Simulation summary

compound  symmetry  case  theory  remark  result
methylated amorphous SiO2 (a model of SiOCH), with 2.8 Si-CH3 and 1.4 OH per nm²  -  reaction O-H* + RuCpEt(CO)2 → O-Ru(C5H5)(CO)2* + C2H6 (RuCpEt(CO)2 = dicarbonyl(cyclopentadienyl)(ethyl)ruthenium) at a full inhibitor layer of bis(dimethylamino)dimethylsilane (bound by SiMe2(NMe2)2 + H* → SiC4H12N* + C2H7N; 0.7 per nm²), 1.45 nm² cell  r2SCAN+rVV10  not checked against measurements; an unconfirmed saddle; one patch of a glass that a learned potential made; the slab may have a lower form  TS energy relative to separated reactants 1.65 eV; activation energy E_a referenced to the adsorbed state 2.30 eV; shift of the transition-state energy by the inhibitor, inhibited less uninhibited surface, each at its best site 0.81 eV
amorphous Al2O3 with 7.2 OH per 100 Å² of surface  -  reaction MeSO3H → O3SMe* + H* (by O-H scission; MeSO3H = methanesulfonic acid), 1.11 nm² cell, gas at 10 Pa  transition-state theory on HSE06-D3(BJ)//r2SCAN+rVV10  r2SCAN+rVV10 missed its lab check on sticking probabilities; no saddle was found; one patch of a glass that a learned potential made; the product can fall back, so it assumes a further step that takes 1 s; the slab has a lower form  log10 of the net rate per site in s⁻¹ at 150 °C, ignoring competing reactions 4.3; log10 of the net rate per site in s⁻¹ at 250 °C, ignoring competing reactions 1.2; log10 of the net rate per site in s⁻¹ at 350 °C, ignoring competing reactions -1.4; log10 of the net rate per site in s⁻¹ at 450 °C, ignoring competing reactions -3.2
gaseous P(OMe)3  -  -  PBE0-D3(BJ)  -  magnitude of the dipole moment 1.55 D; orbital energy of the HOMO -6.97 eV; calculated HOMO/LUMO gap, ΔE_H-L 6.83 eV; E_ZPE 338.4 kJ mol⁻¹; standard entropy S° at 298 K 412 J/(mol K); harmonic vibrational frequency of the most intense IR band 1081 cm-1
SiCl4_ads on cobalt (0001)  -  -  optB88-vdW//rev-vdW-DF2  the same calculation in rev-vdW-DF2 missed its lab check on binding energies  harmonic-oscillator adsorption free energy at 10 Pa, 200 °C 0.62 eV; harmonic-oscillator adsorption free energy at 10 Pa, 300 °C 0.85 eV; harmonic-oscillator adsorption free energy at 10 Pa, 400 °C 1.07 eV
clean (0001) surface of ruthenium  -  etch step NF3(g) → F (on 2 Ru) + 2 F (each on 3 Ru) + N (on 1 Ru) (NF3 breaking its N-F bond), 1.01 nm² cell  RPBE//r2SCAN+rVV10  not checked against measurements  pre-reaction adsorption energy, negative for a bound state 0.25 eV; energy change from the separated reactants to the product -5.66 eV
C2H5* → CH3* + CH2* on Mo(321)  -  -  r2SCAN+rVV10//rev-vdW-DF2  the same calculation in rev-vdW-DF2 missed its lab check  E_a from the adsorbed reactant 1.42 eV
clean copper (111) surface  -  reaction Hf(NMe2)4 → C8H23HfN4* + H* (by C-H scission; Hf(NMe2)4 = tetrakis(dimethylamido)hafnium) at a full inhibitor layer of 1,2,4-triazole (bound by triazole → C2H2N3* + ½ H2; 5.4 per nm²), less one molecule per cell,, 1.48 nm² cell, gas at 10 Pa  transition-state theory on optB88-vdW//r2SCAN+rVV10  not checked against measurements; assumes that the H is carried off; the inhibitors move aside, over an unknown barrier; with estimated vibrations  log10 of the net rate per site in s⁻¹ at 150 °C, ignoring competing reactions 4.1; log10 of the net rate per site in s⁻¹ at 250 °C, ignoring competing reactions 3.9; log10 of the net rate per site in s⁻¹ at 350 °C, ignoring competing reactions 2.8
interstitial Cu at the Σ19 (331)[1-10] symmetric tilt grain boundary in diamond-cubic Si  -  charge 0, one solute atom per 0.97 nm²  DFT (r2SCAN)  not checked against measurements  solute trapping energy at the most stable trap site relative to an interstitial site in bulk Si, negative if trapped -0.32 eV
TiN (100), bare  -  HfCl4 adsorbed on a full inhibitor layer of butanal (bound by butanal → C4H7O* + ½ H2; 5.6 per nm²), less one molecule per cell,, 1.78 nm² cell, gas at 10 Pa  transition-state theory on optB88-vdW//r2SCAN+rVV10  not checked against measurements; it binds more strongly between the inhibitors; with estimated vibrations  log10 θ_mol,eq (fractional, non-reactive) at 250 °C -8.7
the reaction AlH3(N(CH3)3)* → AlH2(N(CH3)3)* + H* on Al-terminated RuAl(100)  -  -  RPBE//rev-vdW-DF2  -  E_a from the adsorbed reactant 0.84 eV; saddle-point energy with respect to the gaseous reactant -0.44 eV
zinc-blende GeSi  F-43m  Re on Ge's site  hybrid DFT (HSE06)  spin-orbit coupling matters here, and is left out; less sure for a partly filled d or f shell  (0/-1) thermodynamic transition level above the valence band edge 0.10 eV; (0/-1) thermodynamic transition level below the conduction band edge 0.99 eV
an extra Ir atom in amorphous Si3N4  -  mean over cells' lowest sites  PBEsol on r2SCAN geometries  not checked against measurements; a learned potential made the glass; the guest binds to a flaw of the glass in some cells; this method may prefer other sites  (+2/+1) thermodynamic transition level above the valence band edge 0.10 eV; (+1/-1) thermodynamic transition level above the valence band edge 1.05 eV
HfO2:Mg,Ta (6.25 and 12.5 cat%, respectively) in the monoclinic P21/c phase  -  stress-free, one quasi-random Hf26Ta4Mg2O64 cell  r2SCAN+rVV10  -  effective coordination number around O 3.4; mean O bond length 2.111 Å
3C-SiC  -  F at an interstitial site (F_i), charge +1, no free-carrier scattering, 1e20 defects/cm³  HSE06 (partly with r2SCAN force constants) + T-matrix and Boltzmann transport  the same calculation in r2SCAN missed its lab check on dopants that give free carriers; the defect's scattering is probably a little low; from a small supercell, whose images affect the defect strongly; rough, as an atom is too loosely held to be harmonic  average rate of phonon scattering by defects at 2 THz 1.6 ns⁻¹; average rate of phonon scattering by defects at 3 THz 0.89 ns⁻¹; average rate of phonon scattering by defects at 4 THz 2.6 ns⁻¹; average rate of phonon scattering by defects at 6 THz 71 ns⁻¹; average rate of phonon scattering by defects at 8 THz 56 ns⁻¹; average rate of phonon scattering by defects at 12 THz 56 ns⁻¹
gas-phase dissociative electron attachment e⁻ + Mo(PMe3) → Mo⁻ + PMe3  -  -  B2GP-PLYP-D3(BJ)//ωB97X-D3(BJ)  not checked against measurements; a ground state's spin is unsure  0 K thermochemical threshold energy -0.03 eV
bare β-Si3N4(0001)  -  C atom (in CH3; bonded to 3 H, and to Si of the surface; one of 2 alike) of reacted AlMe2Cl (split into Al (on N), 2 × CH3 (on Si) and Cl (on Si)), coverage 0.67 per nm²  r2SCAN ΔSCF on r2SCAN+rVV10 geometries  its lab check passed, but had no case like this; the surface is metastable, as it has a lower form; other products may be lower  BE(C 1s) relative to E_vac of the surface prior to adsorption (single-line experimental calibration) 289.38 eV